Simulation summary

With MACE-MPA-0 (machine-learned potential), we obtain for TiTaCN [P4/mmm] a shear modulus (Hill average) of 177.5 GPa, a Young's modulus (Hill average) of 446.9 GPa, an elastic constant C11 of 566.8 GPa, an elastic constant C12 of 250.1 GPa, an elastic constant C13 of 131.6 GPa and an elastic constant C33 of 622.2 GPa.
Calculations on LiBC [P63/mmc] (+0.5% uniaxial strain along [1-100]) with PBEsol yield a shear modulus (Hill average) of 135.3 GPa, a Young's modulus (Hill average) of 313.8 GPa, an energy relative to the unstrained cell of 0.338 meV/atom, a uniaxial stress, positive in tension of 3.168 GPa and a Poisson's ratio (Hill average) of 0.160.
With PBEsol, we obtain for ZnTe [F-43m] a shear modulus (Hill average) of 24.47 GPa, a Young's modulus (Hill average) of 63.31 GPa, an elastic constant C11 of 72.22 GPa, an elastic constant C12 of 40.46 GPa, an elastic constant C44 of 32.71 GPa and a Poisson's ratio (Hill average) of 0.293. When it is measured, the shear modulus is 23.5 GPa, the Young's modulus is 61 GPa (literature aggregate value), the C11 is 71.3 GPa (cubic), the C12 is 40.78 GPa (cubic, single crystal, 298 K), the C44 is 30.8 GPa (cubic) and the Poisson's ratio is 0.31.
Calculations on Zn2SSe [P3m1] (-1% biaxial strain in the (0001) plane) with PBEsol yield a shear modulus (Hill average) of 30.72 GPa, a Young's modulus (Hill average) of 81.20 GPa, an elastic constant C11 of 119.7 GPa, an elastic constant C12 of 59.09 GPa and an elastic constant C13 of 45.54 GPa.